First-principles data

r²SCAN predicts that Ni6NbTi in P-6m2 has a reflectance at 450 nm of 66 %, a reflectance at 550 nm of 66 %, a reflectance at 633 nm of 63 % and a reflectance at 650 nm of 63 %. r²SCAN gives AgAu5Al4 in Immm a reflectance at 450 nm of 68 %, a reflectance at 550 nm of 69 %, a reflectance at 633 nm of 67 % and a reflectance at 650 nm of 67 %. r²SCAN predicts that Zn2Pt5Mg in I4/mmm has a reflectance at 450 nm of 62 %, a reflectance at 550 nm of 64 %, a reflectance at 633 nm of 64 % and a reflectance at 650 nm of 63 %. r²SCAN predicts that AlAu6Sc5 in Immm has a reflectance at 450 nm of 37 %, a reflectance at 550 nm of 41 %, a reflectance at 633 nm of 48 % and a reflectance at 650 nm of 50 %. r²SCAN gives Ga2PtPd in P21 a reflectance at 450 nm of 52 %, a reflectance at 550 nm of 56 %, a reflectance at 633 nm of 51 % and a reflectance at 650 nm of 50 %. r²SCAN gives Hf3C2P in P63/mmc a reflectance at 450 nm of 45 %, a reflectance at 550 nm of 55 %, a reflectance at 633 nm of 45 % and a reflectance at 650 nm of 45 %. r2SCAN+U gives Ti4Cu3LaO12 in Im-3 a reflectance at 450 nm of 25 %, a reflectance at 550 nm of 21 %, a reflectance at 633 nm of 20 % and a reflectance at 650 nm of 20 %. r²SCAN gives Ga3PtMg3Si2 in P-62m a reflectance at 450 nm of 60 %, a reflectance at 550 nm of 58 %, a reflectance at 633 nm of 62 % and a reflectance at 650 nm of 61 %.